Computed values

| Crystal | Symmetry | Case | Functional | Remark | Result |
|---|---|---|---|---|---|
| La8GeSe7 | I4/mmm, #139 | neutral La-site vacancy (site 3 of 3), cell size N_atoms = 32 | HISS | - | DOS near E_F (about ±0.4 eV) 0.365 states/eV per atom |
| TiRh2Al8 | Immm, #71 | - | r2SCAN | - | DOS near E_F (about ±0.4 eV) 0.328 states/eV per atom |
| CoPtCu4 (10-10) surface | P-3m1, #164 | 9.0 Å thick layer | LDA | doubtful: it includes the strain energy of another functional's geometry | E_surf 2.4 J/m² |
| Zr2NbRh (110) surface | P4/mmm, #123 | 4.7 Å thick layer | r2SCAN+SOC | - | E_surf 1.7 J/m² |